Simulation summary

ordered ZnSn0.5Si0.5N2 in Pmn21, Al_{Si} by the study of a defect (r2SCAN+rVV10, against HSE06's band edges) => defect's formation energy in mid-gap, under the growth that favours it 0.82 eV
KIrTe3(10-1) surface in P21/m by r2SCAN+rVV10 => surface energy 0.38 J/m2
BaSrSi3O8 in P21/c by r2SCAN meta-GGA => mean surface energy of the equilibrium shape 0.86 J/m², share of the equilibrium shape on its main form of face 30 %, flatness of the equilibrium shape 1.2, elongation of the equilibrium shape 1.19, sphericity of the equilibrium shape 0.89, formation energy of a 5 nm particle -3.079 eV per atom
AgZn2InTe4 in I-42m by r2SCAN+rVV10 => volume 30.8 Å³/atom
La5Ge3C in P63/mcm, (21-32) surface by r2SCAN meta-GGA => surface energy 0.84 J/m2
AgCuReCl6 in P21 by r2SCAN+rVV10 => shear modulus 11 GPa, Young's modulus 28 GPa
CuBe2AlS4 in I-4 by HSE06 hybrid DFT => calculated band gap 3.45 eV
PrHfO3F in Fd-3m by HSE06 hybrid DFT (remark: 4f levels left out) => calculated least direct gap 5.57 eV